Simulation summary

formula & case & method & remark & result \\
\hline
freestanding HfO2 membrane with (110) faces and 8 cation layers, derived from the polar oIII polymorph (Pca2_1) & polar axis c, with 1 × (O replaced by NH) on each face per 36 Å² cell & PBEsol on r²SCAN+rVV10 geometries & not checked against measurements & surface energy σ (mean of both faces, relative to the crystal and free NH3 and H2O at 0 K) 2.13 J/m²; E_form referenced to monoclinic P21/c bulk and free molecular NH3 and H2O at 0 K 667.4 meV per cation; parent-crystal ΔE vs. bulk monoclinic (P21/c) 60.0 meV per cation; ΔE per O → NH substitution vs. the bare slab (NH3 in, H2O out, negative if favorable) 1.029 eV \\
a free-standing (011) film of 8 cation layers cut from polar orthorhombic (Pca21) ZrO2 & polar axis c, with 1 × (O replaced by N on the positive face and O replaced by F on the negative face) per 38 Å² cell & PBEsol on r²SCAN+rVV10 geometries & not checked against measurements & surface energy σ (mean of both faces, relative to the crystal and free HF and NH3 and H2O at 0 K) 1.59 J/m²; energy relative to the bulk monoclinic (P21/c) phase and free HF and NH3 and H2O at 0 K 522.4 meV per cation; parent-crystal ΔE vs. bulk monoclinic (P21/c) 52.3 meV per cation; vacuum level difference between the polar faces (positive minus negative) -0.04 eV \\
free-standing Hf0.5Zr0.5O2 slab (parent phase: tetragonal P42/nmc, orientation: (112), cation layers: 8) & indexed on a 3.6 × 3.6 × 5.2 Å cell, Hf and Zr in alternate planes, with 2 H2O taken up on each face per 37 Å² cell & LDA on r²SCAN+rVV10 geometries & the same calculation in r2SCAN+rVV10 missed its lab check; it may have no barrier to the lower form; only metastable & surface energy σ (mean of both faces, relative to the crystal and free H2O at 0 K) 0.06 J/m² \\
a free-standing (001) film of 10 cation layers cut from rutile (P42/mnm) TiO2 & at +2% biaxial strain, bare & PBEsol on r²SCAN+rVV10 geometries & not checked against measurements & surface energy σ (mean of both faces, relative to the equally strained crystal) 1.29 J/m²; vacuum-level difference ΔE_vac between the two sides (absolute value) 0.03 eV \\